Simulation summary

* Pt2Se3 [Pmmn]: optB86b-vdW ΔE_f -0.18 eV per atom
* ordered V5Ge1.5Si1.5 [Fmm2]: r²SCAN ΔE_f -0.54 eV per atom
* In5Ir [I4/mcm]: r²SCAN ΔE_f -0.18 eV per atom
* C4Er4U [C2/m]: r²SCAN ΔE_f -0.50 eV per atom
* Al4Se3Te2 [C2/m]: r2SCAN+rVV10 ΔE_f -0.56 eV per atom
* CuMn2O4 [P4332]: r2SCAN+U ΔE_f -1.64 eV per atom
* Ca3TeO6 [R-3]: r²SCAN ΔE_f -2.62 eV per atom
* Ag2GeS2Se [Cc]: r²SCAN ΔE_f -0.27 eV per atom
* AgZn2InTe4 [I-4]: r2SCAN+rVV10 ΔE_f -0.42 eV per atom
* ordered Mg0.5Hg0.5Te [I-42d]: HSE06 ΔE_f -0.65 eV per atom
* IrRu5 [P-62m]: r2SCAN+rVV10 ΔE_f -0.04 eV per atom
* Gd4NaS5 [Immm]: r²SCAN ΔE_f -2.21 eV per atom
* C2FeSc2 [C2/m]: r²SCAN ΔE_f -0.45 eV per atom
* Zn2SnGeP4 [I-4]: r2SCANh ΔE_f -0.29 eV per atom
* Mo3N4Zr [Pm-3m]: r²SCAN ΔE_f -0.58 eV per atom
* CuHg2InS4 [I-4]: r²SCAN ΔE_f -0.43 eV per atom
* MgNi4Pt [F-43m]: r²SCAN ΔE_f -0.14 eV per atom
* AgNi2TeO6 [P1]: r2SCAN+U ΔE_f -1.00 eV per atom
* Cu3STaTe3 [R3m]: HSE06+D3 ΔE_f -0.36 eV per atom
* InVO4 [Cmcm]: r2SCANh ΔE_f -2.29 eV per atom
* AgMg8 [I4/mmm]: r²SCAN ΔE_f -0.02 eV per atom
* KGaSb4 [Pnma]: r²SCAN ΔE_f -0.33 eV per atom
* BiPSc2 [P63/mmc]: r2SCAN+rVV10 ΔE_f -1.26 eV per atom
* Os3Re [Pm-3m]: r²SCAN ΔE_f 0.08 eV per atom
* chalcopyrite-type LiN2P: r²SCAN ΔE_f -0.96 eV per atom
* Lu2MgS4 [Fd-3m]: r²SCAN ΔE_f -2.15 eV per atom
* Co3H [P63/mmc]: r²SCAN ΔE_f 0.05 eV per atom
* Nb2Te [C2/m]: r²SCAN ΔE_f -0.31 eV per atom
* Chevrel-phase Mo6S8Sm: r²SCAN ΔE_f -1.08 eV per atom
* Ce2Cs2Te5 [Cmce]: r2SCAN+rVV10 ΔE_f -1.41 eV per atom
* MgP2 [Pna21]: HSEsol ΔE_f -0.44 eV per atom
* FeSbSe [P21/c]: rev-vdW-DF2 ΔE_f -0.30 eV per atom